DFT results

At the rev-vdW-DF2 level, tetragonal BiLaOS2 shows an E_f of -1.87 eV per atom.
According to r2SCAN+D4, NbTaO5 (space group Cc, No. 9) has a wavenumber of the softest optical phonon of 95 cm-1, a top of the phonon spectrum at Γ with the LO–TO correction applied of 983 cm-1, a total hyperbolic bandwidth of 723 cm-1 and a frequency of the softest polar mode of 101 cm-1.
According to r2SCAN, delafossite copper indium oxide (space group R-3m, No. 166) has a largest principal effective mass of holes of 11.24 m0, a separation ΔE between the top valence band and the next lower band at the hole band edge of 0.73 eV, a minimum vertical separation between the two lowest conduction bands near the CBM of 3.65 eV and a smallest energy separation to the next band among states near the valence band maximum of 0.31 eV.
At the r2SCAN+rVV10 level, AgScSe2 (space group R-3m) shows a mean atomic volume of 21.7 Å^3/atom.
At the r2SCAN+rVV10 level, rock salt scandium(II) oxide shows a crystallographic density Dx of 4.65 g/cm³, a formation energy ΔEcp relative to the most competing phases of 76 meV/atom, an energy of cohesion of 6.72 eV per atom and a total DOS at the Fermi energy of 0.45 per eV per atom.
According to r2SCAN, Y2PBr2 (space group P-3m1, No. 164) has a transport spin polarization (negative if minority spins dominate) of 0.0 %, a minimum directional plasma frequency of 0.55 eV, a largest principal value of the plasma frequency tensor of 4.15 eV, a resistivity–mean free path product of 29.4 10⁻¹⁶ Ω m², a ρ0λ along the optimal transport axis of 19.8 10⁻¹⁶ Ω m² and a root mean square Fermi velocity of 6.85 10⁵ m/s.
According to r2SCAN, of the electrons alone, at long wavelengths, TlVO5Te (space group Pna2_1, No. 33) has a refractive index (RI) of 2.246 and an optical birefringence of 0.067.
At the r2SCAN level, In6HoNa (space group P4/mmm, No. 123) shows a mean atomic volume of 24.5 Å^3/atom.
According to HSE06, PtGeSe (space group Pca21) has an E_f of -0.67 eV per atom.
According to the Bethe-Salpeter equation (on r2SCAN's bands), rubidium hexahydroxostannate(IV) (space group R-3, No. 148) has a first bright exciton's total oscillator strength of 1.42 per nm³, a singlet–triplet exchange splitting of the lowest exciton of 341.5 meV, a lowest bright exciton oscillator strength for optimally polarised light of 4.3 per nm³, a S1 exciton binding energy (BSE) of 0.893 eV, an energy offset ΔE of the lowest optically bright exciton from the lowest singlet state of 155 meV and an E(first non-dark singlet) − E(S1) of 155 meV.
According to r2SCAN, BeZn2Si2O7 (space group P-42_1m, No. 113) has an E_f of -2.40 eV per atom.
According to r2SCAN, Cu3YSr2O7 (space group Pmmm, No. 47) has a crystallographic density Dx of 5.83 g/cm³, a formation energy ΔEcp relative to the most competing phases of 19 meV/atom, an energy of cohesion of 5.10 eV per atom and a total DOS at the Fermi energy of 0.18 per eV per atom.